At the HSE06-D3(BJ)//r2SCAN+rVV10 level, the reaction O-H* + O-Ni(acac)* → (O)2Ni* + Hacac (later ligand exchange; following O-H* + Ni(acac)2 → O-Ni(acac)* + Hacac; the grafted Ni is bonded to one O, one OH and one Si of the surface) on OH-terminated amorphous SiO2 (4.1 OH/nm²) (1.45 nm² surface cell) (remark: not checked against measurements; a second program differs on some of this step's energies; a structure isn't fully relaxed; one patch of a glass that a learned potential made) shows a ΔE(ads. products), pre-desorption reaction energy of 0.87 eV.